## rhombohedral K4HgP2 in R-3m
HSE results
net moment: 0.00 μB per atom

## orthorhombic SrNi3O6 in Cmcm
r²SCAN results
net moment: 0.00 μB per atom

## hexagonal Ir2NbAl in P6_3/mmc
GGA-PBE results
net moment: 0.00 μB per atom

## orthorhombic mercury(I) tellurite (Hg2TeO3) in Pma2
r2SCAN+rVV10 results
net moment: 0.00 μB per atom